DFT results

Rh2As (Fm-3m) by r²SCAN + spin-orbit coupling (remark: not checked against measurements) => areal ballistic conductance for transport normal to the (001) plane 0.746 ×10¹⁵ S/m², areal ballistic conductance for transport normal to the (110) plane 0.708 ×10¹⁵ S/m², areal ballistic conductance for transport normal to the (111) plane 0.721 ×10¹⁵ S/m², average Sharvin conductance per unit area over all plane orientations 0.722 ×10¹⁵ S/m²
an isolated pair of neutral Cr and Os atoms, lowest electronic state found, head-on collision, by centre-of-mass energy by scalar-relativistic LDA (remark: not checked against measurements; lacks spin-orbit coupling, which matters here) => minimum approach distance at an energy of 1 eV 1.515 Å, minimum approach distance at an energy of 3 eV 1.475 Å, minimum approach distance at an energy of 10 eV 1.379 Å, minimum approach distance at an energy of 30 eV 1.241 Å, minimum approach distance at an energy of 100 eV 1.040 Å
Ti(HCl)(NH)Cl on the mixed nitrogen/titanium-terminated TiN (100) surface by rev-vdW-DF2 => net Bader charge of the adsorbate -0.25 e, ΔΦ upon adsorption (1 adsorbate per 1.07 nm²) 0.29 eV, top harmonic vibrational frequency of the adsorbed species 3433 cm⁻¹
Si–O cleavage by HF at Si(OH)2-O in the Si(OH)2O(SiH2O) ring (strained-SiO2 cluster model, aqueous), explicit solvation by 3 further H2O, 1 mol dm⁻³ etchant, by an associative mechanism by r²SCAN-D4/SMD//B3LYP-D4 (remark: this method missed its lab check; the change with temperature is unreliable) => log10 of the Eyring rate constant per bond (s⁻¹) at 80 °C and 1 M etchant 7.9